First-principles data

Crystal  Space group  System  Method  Remark  Result
alpha-quartz silica  -  Sn–O defect pair (Sn_Si–O_i), charge +2, spin 1, about C1 symmetry, nucleus: O with 2 Si at 1.57 to 1.65 Å, 3.43 Å from the atom with the most spin  DD-PBE0 on HSE06 geometries  -  ¹⁷O isotropic hyperfine coupling constant -3.55 MHz; anisotropic ¹⁷O hyperfine coupling constant b (A∥ = a + 2b) -1.35 MHz; ¹⁷O nuclear quadrupole coupling e²Qq/h -5.16 MHz; integrated spin magnetization in the atom's Voronoi volume 0.012 electrons
m-hafnium oxide  -  interstitial Ni atom (Ni_i), charge +1, spin 1/2, about Ci symmetry, nucleus: O with 1 Ni at 1.99 Å and 3 Hf at 2.11 to 2.16 Å, 1.99 Å from the atom with the most spin, mean of 2 alike  DD-PBE0 on HSE06 geometries  -  ¹⁷O isotropic hyperfine coupling constant -33.6 MHz; anisotropic ¹⁷O hyperfine coupling constant b (A∥ = a + 2b) -7.31 MHz; ¹⁷O nuclear quadrupole coupling e²Qq/h 2.10 MHz; integrated spin magnetization in the atom's Voronoi volume 0.036 electrons
alpha-alumina  R-3c  vacancy–H defect pair (V_Al–H_i), charge 0, spin 1, about C1 symmetry, nucleus: O with 4 Al at 1.86 to 2.05 Å, 4.7 Å from the atom with the most spin  HSE06  the ground state is unsure  ¹⁷O isotropic hyperfine coupling constant -15.6 MHz; anisotropic ¹⁷O hyperfine coupling constant b (A∥ = a + 2b) -12.2 MHz; ¹⁷O nuclear quadrupole coupling e²Qq/h 3.40 MHz; EFG asymmetry parameter η 0.75; integrated spin magnetization in the atom's Voronoi volume 0.140 electrons; integrated s spin density inside the atomic PAW sphere 0.005 electrons
IGZO  P2/m  S substituting for O (S_O), Ga and Zn ordered in rows, charge +3, spin 1/2, on the O site with 3 In and 1 Zn at a mean 2.12 Å, about C1 symmetry, nucleus: O with 1 Zn at 2.02 Å, 2 In at 2.16 to 2.20 Å and 1 S at 2.27 Å, 2.27 Å from the atom with the most spin  r2SCAN on HSE06 geometries  this charge is never the stable one; in a test radical the isotropic part was over 25% off the all-electron value  ¹⁷O isotropic hyperfine coupling constant -99.9 MHz; anisotropic ¹⁷O hyperfine coupling constant b (A∥ = a + 2b) -46.1 MHz